Calculated properties

Task: estimate the DFT-LDA result for polar orthorhombic (Pca2_1) ZrO2, Al on 3.12% of cation sites, Ga on 3.12% of cation sites, compensating O vacancies on 1.56% of O sites (unstressed, one Zr30AlGaO63 SQS, uniform polarization inversion, SA-type oxygen displacement across the cation planes, Pbcm structure on the path) (remark: not checked against measurements).
Answer: polarization reversal barrier 119.4 meV per formula unit, ΔE(reversed − initial), same dopant site occupancy 9.6 meV per formula unit and c-axis spontaneous polarization, half the polarization change on switching 71.3 μC/cm²

Task: estimate the r2SCAN+rVV10 result for HfO2:(Al,F) in the polar Pca2₁ phase, 6.25% cation-site Al and 3.12% anion-site F (unstressed, one Hf30Al2O62F2 SQS, uniform polarization inversion, SA-type oxygen displacement across the cation planes, Pbcm structure on the path) (remark: not checked against measurements).
Answer: polarization reversal barrier 151.7 meV per formula unit, ΔE(reversed − initial), same dopant site occupancy 6.1 meV per formula unit and c-axis spontaneous polarization, half the polarization change on switching 72.0 μC/cm²

Q: What does DFT-LDA give for wurtzite AlN with B on 16.7% of the cation sites ((0001) film at -3% biaxial strain, one quasi-random Al40B8N48 cell, uniform polarization reversal through the layered hexagonal structure) (remark: not checked against measurements)?
A: The polarization reversal barrier is 494.6 meV per formula unit and the ΔE(reversed − initial), same dopant site occupancy is 0.9 meV per formula unit.

Q: What does DFT-LDA give for polar orthorhombic (Pca2_1) Hf0.5Zr0.5O2, Gd on 3.12% of cation sites, Ga on 3.12% of cation sites, compensating O vacancies on 1.56% of O sites (0 GPa, one Hf15Zr15GdGaO63 quasirandom supercell, lowest of the unconstrained ferroelectric switching paths found, 32 formula units) (remark: not checked against measurements)?
A: The polarization reversal barrier is 29.0 meV per formula unit.

Task: estimate the r2SCAN+rVV10 result for polar orthorhombic (Pca2_1) ZrO2, La on 3.12% of cation sites, Gd on 3.12% of cation sites, compensating O vacancies on 1.56% of O sites (zero stress, single Zr30LaGdO63 SQS cell, homogeneous polarization switching with polar and spacer layers interchanged) (remark: not checked against measurements).
Answer: polarization reversal barrier 38.6 meV per formula unit, ΔE(reversed − initial), same dopant site occupancy 18.4 meV per formula unit and c-axis spontaneous polarization, half the polarization change on switching 47.4 μC/cm²

Task: estimate the HSE06 on r2SCAN+rVV10 geometries result for the polar Pca2₁ phase of HfO2 with 3.12 cat.% Ba and compensating vacancies on 1.56% of O sites ((111) thin film, in-plane biaxial strain -1%, one Hf31BaO63 quasirandom supercell, homogeneous ferroelectric switching along the Pbcm path in which O²⁻ penetrates the cation planes) (remark: not checked against measurements).
Answer: polarization reversal barrier 173.7 meV per formula unit

Task: estimate the DFT (PBEsol) result for the polar Pca2₁ phase of ZrO2 with 6.25 cat.% Sc and compensating vacancies on 1.56% of O sites ((001) thin film, in-plane biaxial strain +1%, one Zr30Sc2O63 quasirandom supercell, homogeneous ferroelectric switching along the Pbcm path in which O²⁻ penetrates the cation planes) (remark: not checked against measurements).
Answer: polarization reversal barrier 138.6 meV per formula unit, ΔE(reversed − initial), same dopant site occupancy 1.6 meV per formula unit and c-axis spontaneous polarization, half the polarization change on switching 67.2 μC/cm²

Task: estimate the r2SCAN meta-GGA result for polar orthorhombic (Pca2_1) Hf0.5Zr0.5O2, La on 3.12% of cation sites, Ga on 3.12% of cation sites, compensating O vacancies on 1.56% of O sites (zero stress, single Hf15Zr15LaGaO63 SQS cell, homogeneous polarization switching with polar and spacer layers interchanged) (remark: not checked against measurements; another path to the same state is lower).
Answer: polarization reversal barrier 60.4 meV per formula unit

Q: What does r2SCAN+rVV10 give for Hf0.5Zr0.5O2:(Nb,N) in the polar Pca2₁ phase, 6.25% cation-site Nb and 3.12% anion-site N (no applied stress, one quasirandom Hf15Zr15Nb2O62N2 supercell, single-domain homogeneous reversal by way of the T phase (P4_2/nmc)) (remark: not checked against measurements)?
A: The polarization reversal barrier is 52.9 meV per formula unit, the ΔE(reversed − initial), same dopant site occupancy is -1.4 meV per formula unit and the c-axis spontaneous polarization, half the polarization change on switching is 53.1 μC/cm².

Task: estimate the HSE06 on r2SCAN+rVV10 geometries result for Pca2₁ ZrO2 with 6.25% Ti on the cation sites ((111) thin film, in-plane biaxial strain -1%, one Zr30Ti2O64 quasirandom supercell, homogeneous ferroelectric switching along the Pbcm path in which O²⁻ penetrates the cation planes) (remark: not checked against measurements).
Answer: polarization reversal barrier 141.9 meV per formula unit

Q: What does r2SCAN meta-GGA give for polar orthorhombic (Pca2_1) HfO2, La on 6.25% of cation sites, Y on 6.25% of cation sites, compensating O vacancies on 3.12% of O sites (unstressed, one Hf28La2Y2O62 SQS, uniform polarization inversion, SA-type oxygen displacement across the cation planes, Pbcm structure on the path) (remark: not checked against measurements)?
A: The polarization reversal barrier is 173.5 meV per formula unit, the ΔE(reversed − initial), same dopant site occupancy is -2.1 meV per formula unit and the c-axis spontaneous polarization, half the polarization change on switching is 71.3 μC/cm².

Task: estimate the HSE06 on r2SCAN+rVV10 geometries result for polar orthorhombic (Pca21) HfO2 with La on 3.12% of the cation sites and Nb on 3.12% of the cation sites (stress-free, one quasi-random Hf30LaNbO64 cell, uniform polarization reversal through the tetragonal structure) (remark: not checked against measurements).
Answer: polarization reversal barrier 65.2 meV per formula unit

Task: estimate the r2SCAN meta-GGA result for the polar Pca2₁ phase of Hf0.5Zr0.5O2 with 6.25 cat.% Gd and compensating vacancies on 1.56% of O sites (unstressed, one Hf15Zr15Gd2O63 SQS, uniform polarization inversion, SA-type oxygen displacement across the cation planes, Pbcm structure on the path) (remark: not checked against measurements).
Answer: polarization reversal barrier 153.7 meV per formula unit, ΔE(reversed − initial), same dopant site occupancy 4.2 meV per formula unit and c-axis spontaneous polarization, half the polarization change on switching 67.4 μC/cm²

Task: estimate the r2SCAN meta-GGA result for polar orthorhombic (Pca21) Hf0.5Zr0.5O2 with Y on 6.25% of the cation sites and Ta on 6.25% of the cation sites (stress-free, one quasi-random Hf14Zr14Y2Ta2O64 cell, lowest unconstrained path found for polarization reversal in 32 formula units) (remark: not checked against measurements).
Answer: polarization reversal barrier 45.6 meV per formula unit

Q: What does r2SCAN+rVV10 give for wurtzite GaN with Dy on 25% of the cation sites (stress-free, one quasi-random Ga36Dy12N48 cell, uniform polarization reversal through the layered hexagonal structure) (remark: not checked against measurements)?
A: The polarization reversal barrier is 321.5 meV per formula unit, the ΔE(reversed − initial), same dopant site occupancy is 9.4 meV per formula unit and the c-axis spontaneous polarization, half the polarization change on switching is 114.2 μC/cm².

Task: estimate the DFT-LDA result for Ca and Hf co-doped wurtzite AlN (8.33% and 8.33% of cation sites, respectively) (0 GPa, one Al40Ca4Hf4N48 quasirandom supercell, lowest of the unconstrained ferroelectric switching paths found, 48 formula units) (remark: not checked against measurements).
Answer: polarization reversal barrier 72.4 meV per formula unit

Task: estimate the r2SCAN+rVV10 result for polar orthorhombic (Pca21) ZrO2 with Ce on 6.25% of the cation sites ((111) film at +2% biaxial strain, one quasi-random Zr30Ce2O64 cell, lowest unconstrained path found for polarization reversal in 32 formula units) (remark: not checked against measurements).
Answer: polarization reversal barrier 17.0 meV per formula unit

Q: What does r2SCAN meta-GGA give for polar orthorhombic (Pca21) ZrO2 with Ga on 6.25% of the cation sites and Ta on 6.25% of the cation sites (stress-free, one quasi-random Zr28Ga2Ta2O64 cell, uniform polarization reversal with oxygen crossing the cation planes, through Pbcm) (remark: not checked against measurements)?
A: The polarization reversal barrier is 138.1 meV per formula unit, the ΔE(reversed − initial), same dopant site occupancy is 2.9 meV per formula unit and the c-axis spontaneous polarization, half the polarization change on switching is 75.4 μC/cm².

Q: What does r2SCAN+rVV10 give for B-doped wurtzite Al0.75Sc0.25N with B on 8.33% of cation sites (Al32Sc12B4N48 SQS (one configuration), (0001) film strained biaxially by -3%, homogeneous +P to -P or reverse switching through the layered hexagonal structure) (remark: not checked against measurements)?
A: The polarization reversal barrier is 344.3 meV per formula unit and the ΔE(reversed − initial), same dopant site occupancy is -7.2 meV per formula unit.

Q: What does r2SCAN meta-GGA give for wurtzite Al0.75Sc0.25N:Si with 12.5% cation-site substitution and 4.17% of cation sites vacant for charge compensation (0 GPa, one Al28Sc12Si6N48 quasirandom supercell, lowest of the unconstrained ferroelectric switching paths found, 48 formula units) (remark: not checked against measurements)?
A: The polarization reversal barrier is 63.6 meV per formula unit.

Task: estimate the r2SCAN meta-GGA result for La-doped wurtzite AlN with La on 8.33% of cation sites (zero external stress, single Al44La4N48 SQS cell, concerted ferroelectric switching via layered hexagonal geometry) (remark: not checked against measurements).
Answer: polarization reversal barrier 282.6 meV per formula unit, ΔE(reversed − initial), same dopant site occupancy 1.0 meV per formula unit and c-axis spontaneous polarization, half the polarization change on switching 127.0 μC/cm²

Q: What does r2SCAN+rVV10 give for La-doped wurtzite Al0.67Sc0.33N with La on 16.7% of cation sites (Al24Sc16La8N48 SQS (one configuration), (0001) film strained biaxially by +3%, homogeneous +P to -P or reverse switching through the layered hexagonal structure) (remark: not checked against measurements)?
A: The polarization reversal barrier is 143.5 meV per formula unit, the ΔE(reversed − initial), same dopant site occupancy is 10.7 meV per formula unit and the c-axis spontaneous polarization, half the polarization change on switching is 77.4 μC/cm².

Q: What does DFT (PBEsol) give for Pca2₁ Hf0.25Zr0.75O2 with 6.25% Ge on the cation sites (no applied stress, one quasirandom Zr23Hf7Ge2O64 supercell, single-domain homogeneous reversal by way of the T phase (P4_2/nmc)) (remark: not checked against measurements)?
A: The polarization reversal barrier is 24.5 meV per formula unit, the ΔE(reversed − initial), same dopant site occupancy is 8.4 meV per formula unit and the c-axis spontaneous polarization, half the polarization change on switching is 45.6 μC/cm².

Q: What does r2SCAN meta-GGA give for Al,Ta-codoped polar orthorhombic Hf0.5Zr0.5O2 (Pca2₁) with 6.25% Al and 6.25% Ta on the cation sites (zero stress, single Hf14Zr14Al2Ta2O64 SQS cell, homogeneous polarization switching with polar and spacer layers interchanged) (remark: not checked against measurements; another path to the same state is lower)?
A: The polarization reversal barrier is 30.4 meV per formula unit.